Calculated properties

Within DFT (PBE), Fe2NdSiC (Cmcm, orthorhombic) (no spin) is found to have a ΔH_f of -0.42 eV per atom.
Within r2SCAN+U, KNaCoO3 (P21) is found to have a ΔH_f of -1.38 eV per atom.
NiAgF6 (P-1, triclinic) was studied in r2SCAN+U, where its ΔH_f equals -1.49 eV per atom.
Within r2SCAN+U, Ca4MnO5 (C2/m) is found to have a ΔH_f of -3.01 eV per atom.
Within r2SCAN meta-GGA, FeMnC (P2/m, monoclinic) is found to have a ΔH_f of 0.04 eV per atom.
Within r2SCAN+rVV10, Hf5Bi2S13 (C2/m, monoclinic) is found to have a ΔH_f of -1.36 eV per atom.
In the lab, Gd6WO12 (phase not stated) shows a formation enthalpy of -6410.3 kJ/mol (298 K). Within r2SCAN meta-GGA, Gd6WO12 (R-3) is found to have a ΔH_f of -3.52 eV per atom.
Experimentally, FeAl3 (C2/m) has a formation enthalpy of -27 kcal/mol, or -0.293 eV/atom (298 K). FeAl3 (iron trialuminide) (P42/mnm, tetragonal) was studied in r2SCAN meta-GGA, where its ΔH_f equals -0.21 eV per atom.
Experimentally, AgBr (Fm-3m) has a formation enthalpy of -99.5 kJ/mol (298 K). bromargyrite (silver bromide) was studied in rev-vdW-DF2, where its ΔH_f equals -0.31 eV per atom.
Within r2SCAN+rVV10, TlNa4Cl5 (C2/m, monoclinic) is found to have a ΔH_f of -1.93 eV per atom.
Within r2SCAN+U, Mn4NCl5 (P31m) is found to have a ΔH_f of -1.26 eV per atom.
Within r2SCAN meta-GGA, ScB3C3 (Pm-3n) is found to have a ΔH_f of 0.03 eV per atom.
TlLi3O2 (P4/nmm, tetragonal) was studied in r2SCANh, where its ΔH_f equals -1.62 eV per atom.
Cu2MoO4 (I41/amd) was studied in DFT (PBE), where its ΔH_f equals -1.27 eV per atom.
Within r2SCAN meta-GGA, BiLi11O8 (P-3m1, trigonal) is found to have a ΔH_f of -1.84 eV per atom.
Within r2SCAN meta-GGA, RbBaBr3 (Pnma) is found to have a ΔH_f of -2.28 eV per atom.